First-principles data

Crystal	Case	Method	Remark	Core-level Ir 4f7/2 binding energy (from the Fermi level, calibrated to one measured line) [eV]	Core-level Ir 4f7/2 binding-energy shift (relative to the substrate's own line) [eV]
bare (111)-oriented iridium surface	surface Ir atom (bonded to 9 Ir, and to O of the adsorbate; 0.1 Å above the adsorbate-free surface's top heavy atom; one of 3 alike) beside intact adsorbed O3, coverage 0.98 per nm²	RPBE ΔSCF on r²SCAN+rVV10 geometries	at best metastable, as a reacted form is lower	60.82	0.01